When NpOBr2 (Cm) is calculated with r²SCAN+rVV10, the net spin moment is 0.00 μ_B/atom.

When C₁₁H₈ClN₅O₇ (P1̄, triclinic) is calculated with HSE06 hybrid DFT, the calculated band gap Eg is 2.47 eV.

We ran r²SCAN+rVV10 on C14H28N2O12Zn (P-1) and found that its E(VB) − E(VB−1) is 0.07 eV.

When FeRu₅V₆ (Immm, orthorhombic) is calculated with r2SCAN meta-GGA, the orbital-resolved DOS at EF for V 3d (eV⁻¹ per V atom) is 1.35, the orbital-resolved DOS at EF for Fe 3d (eV⁻¹ per Fe atom) is 0.40 and the orbital-resolved DOS at EF for Ru 4d (eV⁻¹ per Ru atom) is 0.50.

We ran r²SCAN+rVV10 on Ce₃K₄PuS₈ (R3̄m, rhombohedral) and found that its n-type DOS effective mass is 8.0 m_e, its Nc at 300 K is 5.7e+20 cm⁻³, its splitting between the lowest CB and the next like-spin CB is 0.02 eV, its spin splitting between the conduction band edges is 0.57 eV, its density-of-states mass md* for holes is 17 m_e and its Nv at 300 K is 1.7e+21 cm⁻³.

When Ir₂La₂Mg (C2/c, monoclinic) is calculated with r2SCAN meta-GGA, the interband ε2 averaged over 800–2500 nm is 31.

We ran r²SCAN shifted to the HSE06 gap+SOC on AtClK₂ (R3̄m, rhombohedral) and found that its n∞ is 1.74, its high-frequency dielectric constant is 3.01, its real refractive index (589 nm) is 1.78, its birefringence Δn at long wavelengths is 0.008, its birefringence value (Δn) at λ = 589 nm is 0.006 and its Abbe value is 20.

When Cu3Sn (Cmcm) is calculated with r2SCAN meta-GGA, the orbital-resolved DOS at EF for Cu 3d (eV⁻¹ per Cu atom) is 0.077, the orbital-resolved DOS at EF for Sn 5s (eV⁻¹ per Sn atom) is 0.056 and the orbital-resolved DOS at EF for Sn 5p (eV⁻¹ per Sn atom) is 0.39.

We ran r2SCAN meta-GGA on Sr2NiAu (Amm2) and found that its shortest Ni–Au bond length is 2.58 angstrom, its shortest Sr–Ni bond length is 3.13 angstrom and its shortest Sr–Au bond length is 3.19 angstrom.

We ran r2SCAN meta-GGA on Mg2NbPd3 (P4/mmm) and found that its absorptive part of the interband relative permittivity at 3 eV is 11 and its absorptive part of the interband relative permittivity at 5 eV is 7.4.

When C₁₃H₁₁CuN₃O₅S (P1, triclinic) is calculated with r²SCAN+rVV10 shifted to the HSE06 gap, the direct-transition absorption onset at α = 1 × 10⁴ cm⁻¹ is 3.86 eV, the calculated E_onset − Eg is 0.34 eV, the direct-transition absorption onset at α = 10 × 10⁴ cm⁻¹ is 4.36 eV, the 589 nm absorption coefficient due to k-conserving transitions is 0.00 per μm and the theoretical maximum power conversion efficiency of a 0.5 μm thick solar cell from direct absorption is 0.3 %.

When Cl₉Cs₃Pb₂Sn (P3̄m1, trigonal) is calculated with r2SCAN meta-GGA, the r2SCAN-calculated gap in the absence of spin-orbit effects is 1.77 eV.

We ran r²SCAN+U shifted to the HSE06 gap on Ac₃LiMn₂O₉ (P3̄m1, trigonal) and found that its ordinary refractive index at 589 nm is 2.34 and its refractive index nc at 589 nm is 2.33.

We ran HSE06 hybrid DFT on AgCeCl₆Cs₂ (Fm3̄m, cubic) and found that its calculated band gap Eg is 4.74 eV.

We ran r2SCAN meta-GGA on GaNiRuZn (F4̄3m, cubic) (remark: metallic, and in good metals electrons carry most of the heat) and found that its electronic part of the thermal conductivity at 300 K derived from the electrical resistivity via the W–F law is 140 W/(m·K), its K/G is 2.34, its longitudinal elastic wave velocity (vl) is 5.65 km s⁻¹, its shear sound velocity is 2.95 km s⁻¹, its Debye sound velocity vD is 3.30 km s⁻¹, its Debye characteristic temperature is 422 K and its minimum lattice thermal conductivity κ_min is 1.2 W/(m·K).

When SnTi₂V (Ama2, orthorhombic) is calculated with r2SCAN meta-GGA, the calculated band gap Eg is 0.00 eV.